Calculated properties

Task: estimate the r²SCAN molecular dynamics result for one impact of a neutral 15 eV He atom on bare W(100) surface (incident along the normal, on a line that passes 1.18 Å from W at the top and 1.37 Å from W 1.5 Å below the top, slab at 0 K, depths below the host's highest atom, negative above it) (remark: one trajectory, not a mean).
Answer: kinetic energy of the slab (at 614.8 fs) 2.37 eV

Task: estimate the r2SCAN meta-GGA result for an O atom (bonded to 4 In; 3.30 Å from the defect) at an O vacancy with one H 2.1 Å away (charge -1; as H on metal; the missing O was bonded to 3 In; the metals nearest to the vacant site are In at 1.7 Å, In at 1.8 Å, In at 2.2 Å, In at 3.6 Å and In at 3.9 Å) in amorphous In-Zn oxide (In:Zn = 5:1) (remark: such values missed their lab check; a learned potential made the glass; the structure isn't a minimum in HSE06; metals trap two of the electrons, and in HSE06 such forms are almost never as stable as charge +1).
Answer: quadrupole coupling C_Q of ¹⁷O 2.90 MHz and field-gradient asymmetry η 0.73

Q: What does DD-r²SCAN give for the F-S pair (F_O–S_O) in quartz (SiO₂) in P3₂21 (net spin 1 μB at charge 0 and 0 μB at charge -1, in a metastable form at charge 0) (remark: it has rearranged away from the named sites; one charge is never the lowest (negative U); one vibration describes it poorly; such barriers missed their lab check, and real ones can be far lower)?
A: The classical capture barrier from the configuration-coordinate curves (electron capture at charge 0) is 0.27 eV and the Marcus capture barrier (electron capture at charge 0) is 0.21 eV.

Q: What does a mean-field microkinetic model on RPBE//rev-vdW-DF2 (worse than guessing on published processes) give for thermal ALD of ZrAl3 on Al-terminated D023-ZrAl3(110) from Zr(N(CH3)2)4, then Al(CH3)3, then H2 (doses: 10 Pa for 2 s then 100 Pa for 10 s then 100 Pa for 10 s, with 5 s purges) (remark: this model missed its lab check; growth from the precursor alone may be false; the model has no sink for the precursor's carbon, so any that stays limits growth; saturation is unsure, as dense layers rebuild the surface; no growth of ZrAl3; that may be false, as this functional puts deposition too far uphill)?
A: The net Al growth per cycle (100 °C) is 0.00 atoms/nm² and the net Zr growth per cycle (100 °C) is 0.00 atoms/nm².